{"formula": "Ag4Ca4Te4ICl3", "sg": "#8", "xc": "DFT (LDA)", "remark": "doubtful: it includes the strain energy of another functional's geometry", "excess enthalpy over a mechanical mixture of R-3m CaAgTeI and R-3m CaAgTeCl [meV/atom]": 27.39}